r2SCAN ΔSCF predicts that a Ga atom (neighbours O at 1.80, 1.82 and 1.84 Å; H at 1.63 Å; nearest metal Zn at 2.93 Å; 1.58 Å from the defect) at an O vacancy holding one H (charge -1; as H on metal; the missing O was bonded to 1 In and 2 Ga; nearest metals Ga at 1.6 Å, In at 2.1 Å, Ga at 2.5 Å, Zn at 3.4 Å and In at 3.5 Å) in InGaZnO4 (amorphous, low density, 5.53 g/cm³) (remark: not checked against measurements; a learned potential made the glass; metals trap two of the electrons, and in HSE06 such forms are almost never as stable as charge +1; includes a lasting rearrangement of the glass; without the cell's charged background, about 0.2 eV higher per unit of positive charge) has a core-level Ga 2p binding-energy shift (relative to its element's mean in the defect-free film) of -0.40 eV.
DFT-r2SCAN gives a defect pair of a sulfur-for-oxygen substitution and the hydrogen interstitial (S_{O}–H_{i}) in β-gallium(III) oxide (charge +1, on the O site with 3 Ga at 1.84 to 1.94 Å, atom: O with 1 H at 0.98 Å and 3 Ga at 1.96 to 2.17 Å, 1.0 Å from the defect) a Bader charge of O (ground state) of -1.30 e and a change in the Bader charge of O (from the perfect crystal) of 0.00 e.